Crystal & Space group & System & Method & Remark & Result \\
\hline
β-gallium oxide & #12 & defect pair of a Li-on-Ga substitution and a N-on-O substitution, charge 0, spin 1/2, on the O site with 3 Ga at a mean 1.91 Å and the Ga site with 6 O at a mean 2.00 Å, about C1 symmetry, nucleus: O with 1 N at 1.36 Å and 1 Ga at 1.96 Å, 1.36 Å from the atom with the most spin & DD-PBE0 on HSE06 geometries & - & isotropic hyperfine interaction with the oxygen-17 nucleus -27.6 MHz; ¹⁷O dipolar hyperfine coupling T (A∥ = a$_{iso}$ + 2T) -40.9 MHz; electric quadrupole interaction constant eQV_zz/h of O-17 -11.3 MHz; local spin population from Voronoi analysis 0.220 electrons \\
hexagonal La2O3 & P-3m1 & Ge on La's site next to Ge on La's site, charge -1, spin 1/2, about C1 symmetry, nucleus: O with 1 Ge at 1.78 Å and 2 La at 2.42 to 2.59 Å, 1.78 Å from the atom with the most spin & PBEsol on HSE06 geometries & this charge is never the stable one & isotropic hyperfine interaction with the oxygen-17 nucleus -39.4 MHz; ¹⁷O dipolar hyperfine coupling T (A∥ = a$_{iso}$ + 2T) -17.3 MHz; electric quadrupole interaction constant eQV_zz/h of O-17 -4.93 MHz; local spin population from Voronoi analysis 0.108 electrons \\
wurtzite zinc oxide & - & Pd-on-Zn substitution, charge -1, spin 1/2, about Cs symmetry, nucleus: O with 3 Zn at 1.90 to 1.91 Å, 2.61 Å from the atom with the most spin & PBEsol on HSE06 geometries & - & isotropic hyperfine interaction with the oxygen-17 nucleus -3.96 MHz; ¹⁷O dipolar hyperfine coupling T (A∥ = a$_{iso}$ + 2T) -2.21 MHz; electric quadrupole interaction constant eQV_zz/h of O-17 2.75 MHz; local spin population from Voronoi analysis 0.011 electrons \\
zircon (ZrSiO$_4$) & - & La-on-Zr substitution, charge 0, spin 1/2, about C1 symmetry, nucleus: O with 1 Si at 1.65 Å and 1 Zr at 2.11 Å, with the most spin & DD-PBE0 on HSE06 geometries & the defect's images may have set the spin's place & isotropic hyperfine interaction with the oxygen-17 nucleus -56.8 MHz; ¹⁷O dipolar hyperfine coupling T (A∥ = a$_{iso}$ + 2T) -91.7 MHz; electric quadrupole interaction constant eQV_zz/h of O-17 -9.33 MHz; local spin population from Voronoi analysis 0.561 electrons \\
tetragonal strontium titanate & #140 & Mo-on-Ti substitution, charge +1, spin 1/2, about C1 symmetry, nucleus: O with 1 Mo at 1.89 Å, 1 Ti at 2.10 Å and 2 Sr at 2.72 to 2.73 Å, 1.89 Å from the atom with the most spin & r2SCAN on HSE06 geometries & some of the distortion may be the host's own; in a test radical the isotropic part was over 25% off the all-electron value & isotropic hyperfine interaction with the oxygen-17 nucleus 2.64 MHz; ¹⁷O dipolar hyperfine coupling T (A∥ = a$_{iso}$ + 2T) -1.31 MHz \\
monoclinic ZrO2 & P21/c & F on O's site next to Ge on Zr's site, charge 0, spin 1/2, on the O site with 3 Zr at a mean 2.09 Å, about C1 symmetry, nucleus: O with 1 Ge at 1.92 Å and 2 Zr at 2.09 to 2.11 Å, 1.92 Å from the atom with the most spin & r2SCAN on HSE06 geometries & this charge is never the stable one; in a test radical the isotropic part was over 25% off the all-electron value & isotropic hyperfine interaction with the oxygen-17 nucleus -38.3 MHz; ¹⁷O dipolar hyperfine coupling T (A∥ = a$_{iso}$ + 2T) -12.9 MHz \\
rock salt magnesium oxide & - & Ga-on-Mg substitution, charge 0, spin 1/2, about Oh symmetry, nucleus: O with 6 Mg at 2.10 to 2.11 Å, 4.71 Å from the atom with the most spin, mean of 24 alike & PBEsol on HSE06 geometries & this charge is never the stable one & isotropic hyperfine interaction with the oxygen-17 nucleus -9.29 MHz; ¹⁷O dipolar hyperfine coupling T (A∥ = a$_{iso}$ + 2T) -0.19 MHz; electric quadrupole interaction constant eQV_zz/h of O-17 0.09 MHz; local spin population from Voronoi analysis 0.003 electrons \\
sinoite (disilicon dinitride oxide) & - & defect pair of a B-on-Si substitution and a N-on-O antisite defect, charge -1, spin 1/2, about C1 symmetry, nucleus: O with 2 Si at 1.61 to 1.63 Å, 5.01 Å from the atom with the most spin & r2SCAN on HSE06 geometries & in a test radical the isotropic part was over 25% off the all-electron value & isotropic hyperfine interaction with the oxygen-17 nucleus -3.77 MHz; ¹⁷O dipolar hyperfine coupling T (A∥ = a$_{iso}$ + 2T) -0.50 MHz \\
zircon-type hafnium silicate & - & defect pair of a P-on-Si substitution and a P-on-Si substitution, charge -1, spin 1/2, about C1 symmetry, nucleus: O with 1 P at 1.72 Å and 2 Hf at 2.11 to 2.12 Å, 1.72 Å from the atom with the most spin, the higher in isotropic coupling's size of 2 such & PBEsol on HSE06 geometries & this charge is never the stable one & isotropic hyperfine interaction with the oxygen-17 nucleus -94.4 MHz; ¹⁷O dipolar hyperfine coupling T (A∥ = a$_{iso}$ + 2T) -15.2 MHz; electric quadrupole interaction constant eQV_zz/h of O-17 -3.65 MHz; local spin population from Voronoi analysis 0.107 electrons \\
rutile titanium dioxide & - & defect pair of a F-on-O substitution and a F-on-O substitution, charge +1, spin 1/2, about C1 symmetry, nucleus: O with 3 Ti at 1.88 to 2.03 Å, 2.03 Å from the atom with the most spin & DD-PBE0 on HSE06 geometries & this charge is never the stable one & isotropic hyperfine interaction with the oxygen-17 nucleus 5.30 MHz; ¹⁷O dipolar hyperfine coupling T (A∥ = a$_{iso}$ + 2T) -2.38 MHz; local spin population from Voronoi analysis 0.012 electrons \\
quartz (silica) & #154 & defect pair of a S-on-O substitution and an O vacancy, charge +1, spin 1/2, about C1 symmetry, nucleus: O with 2 Si at 1.61 to 1.63 Å, 1.63 Å from the atom with the most spin & DD-PBE0 on HSE06 geometries & this charge is never the stable one & isotropic hyperfine interaction with the oxygen-17 nucleus -37.5 MHz; ¹⁷O dipolar hyperfine coupling T (A∥ = a$_{iso}$ + 2T) -11.7 MHz; electric quadrupole interaction constant eQV_zz/h of O-17 -4.94 MHz; local spin population from Voronoi analysis 0.066 electrons \\
alpha-Al2O3 & R-3c & F on O's site next to La on Al's site, charge 0, spin 1/2, about C1 symmetry, nucleus: O with 4 Al at 1.87 to 2.01 Å, 1.9 Å from the atom with the most spin & DD-PBE0 on HSE06 geometries & this charge is never the stable one & isotropic hyperfine interaction with the oxygen-17 nucleus -65.7 MHz; ¹⁷O dipolar hyperfine coupling T (A∥ = a$_{iso}$ + 2T) -5.20 MHz; electric quadrupole interaction constant eQV_zz/h of O-17 1.70 MHz; local spin population from Voronoi analysis 0.053 electrons \\
monoclinic HfO2 & P21/c & Ba on Hf's site next to Sn on Hf's site, charge -1, spin 1/2, about C1 symmetry, nucleus: O with 1 Sn at 1.99 Å, 1 O at 2.04 Å, 2 Hf at 2.08 to 2.85 Å and 1 Ba at 2.48 Å, 2.04 Å from the atom with the most spin & r2SCAN on HSE06 geometries & in a test radical the isotropic part was over 25% off the all-electron value & isotropic hyperfine interaction with the oxygen-17 nucleus -89.0 MHz; ¹⁷O dipolar hyperfine coupling T (A∥ = a$_{iso}$ + 2T) -70.3 MHz \\
rutile tin dioxide & #136 & Co-on-Sn substitution, charge 0, spin 1/2, about D2h symmetry, nucleus: O with 1 Co at 1.92 Å and 2 Sn at 2.11 Å, 1.92 Å from the atom with the most spin, mean of 2 alike & DD-PBE0 on HSE06 geometries & - & isotropic hyperfine interaction with the oxygen-17 nucleus -2.11 MHz; ¹⁷O dipolar hyperfine coupling T (A∥ = a$_{iso}$ + 2T) -11.9 MHz; electric quadrupole interaction constant eQV_zz/h of O-17 7.47 MHz; local spin population from Voronoi analysis 0.006 electrons \\
rutile GeO2 & P42/mnm & Zn on Ge's site, charge 0, spin 1, about Cs symmetry, nucleus: O with 2 Ge at 1.95 to 1.97 Å and 1 Zn at 2.09 Å, with the most spin & PBEsol on HSE06 geometries & another electronic state than HSE06's & isotropic hyperfine interaction with the oxygen-17 nucleus -13.3 MHz; ¹⁷O dipolar hyperfine coupling T (A∥ = a$_{iso}$ + 2T) -7.77 MHz; electric quadrupole interaction constant eQV_zz/h of O-17 4.24 MHz; local spin population from Voronoi analysis 0.453 electrons \\
HfZrO$_4$ (HZO) & #7 & Co-on-Hf substitution, polar orthorhombic phase, Hf and Zr in alternate (001) planes, charge -1, spin 2, about C1 symmetry, nucleus: O with 2 Zr at 2.09 to 2.22 Å, 1 Co at 2.22 Å and 1 Hf at 2.23 Å, 2.22 Å from the atom with the most spin & HSE06 & - & isotropic hyperfine interaction with the oxygen-17 nucleus -9.45 MHz; ¹⁷O dipolar hyperfine coupling T (A∥ = a$_{iso}$ + 2T) -3.53 MHz; electric quadrupole interaction constant eQV_zz/h of O-17 -1.78 MHz; η$_{EFG}$ 0.30; local spin population from Voronoi analysis 0.076 electrons; l = 0 projected spin population in the atom's PAW sphere 0.005 electrons \\
cubic Y2O3 & Ia-3 & N on O's site next to N on O's site, charge +2, spin 1, about C2 symmetry, nucleus: O with 4 Y at 2.18 to 2.37 Å, 3.45 Å from the atom with the most spin, mean of 2 alike & DD-PBE0 on HSE06 geometries & - & isotropic hyperfine interaction with the oxygen-17 nucleus -0.49 MHz; ¹⁷O dipolar hyperfine coupling T (A∥ = a$_{iso}$ + 2T) -0.66 MHz; electric quadrupole interaction constant eQV_zz/h of O-17 -1.10 MHz; local spin population from Voronoi analysis 0.013 electrons \\
bixbyite indium oxide & - & Tc-on-In substitution, charge +1, spin 3/2, on the In site with 6 O at a mean 2.18 Å, about S6 symmetry, nucleus: O with 4 In at 2.12 to 2.24 Å, 4.01 Å from the atom with the most spin, mean of 6 alike & PBEsol on HSE06 geometries & - & isotropic hyperfine interaction with the oxygen-17 nucleus -0.31 MHz; ¹⁷O dipolar hyperfine coupling T (A∥ = a$_{iso}$ + 2T) -0.19 MHz; electric quadrupole interaction constant eQV_zz/h of O-17 1.55 MHz; local spin population from Voronoi analysis 0.002 electrons \\